compound & symmetry & system & method & cell volume per atom [Å^3/atom] \\
\hline
trigonal Cd3Hg3Se5Te & No. 156 & - & DFT-PBEsol & 29.6 \\
tetragonal FeIr6Cu & No. 123 & -3.6% uniaxial strain along [110] & DFT-PBEsol & 13.3 \\